First-principles data

RPA@r2SCAN gives orthorhombic TaPtSi (Pnma, orthorhombic) a ΔEf of -0.71 eV/atom.
GGA-PBEsol predicts that Sc3Ti2N4 (R-3m) has a lowest zone-center optical phonon frequency (negative if imaginary) of 97.01 cm⁻¹.
GGA-PBEsol predicts that hexagonal Ni₃CoInBi (P6̄m2, hexagonal) has a bulk modulus B0 of 156 GPa.
PBE0 predicts that tetragonal Rb₂CuAuCl₂Br₄ (I4/mmm, tetragonal) has a calculated lowest direct band-gap energy E_dir of 1.794 eV.
OFR2 gives orthorhombic YFeSi (Pnma, orthorhombic) (remark: doubtful: it includes the strain energy of another functional's geometry) a ΔEf of -0.53 eV/atom.
PBE0-1/3 predicts that monoclinic SrHOI (C2/m, monoclinic) has a calculated band gap of 6.19 eV.
HSE06 predicts that monoclinic BaSr₃Pt₄Te₄ (C2/m, monoclinic) (-1% uniaxial strain along [010]) has an energy relative to the unstrained structure of 0.897 meV/atom and a uniaxial stress (+ tensile, − compressive) of -0.792 GPa.
r²SCAN predicts that tetragonal Pd₅Au₂Cu (I4/mmm, tetragonal) (+2.25% uniaxial strain along [100]) has a c-axis length of 7.881 angstrom, a mass density of 13.40 g cm⁻³, a mean distance to the closest neighbouring atom of 2.759 angstrom, a d_min(Cu–first shell) of 2.759 angstrom, a longest Cu bond length in the first coordination shell of 2.820 angstrom and a mean transverse normal strain of -0.823 %.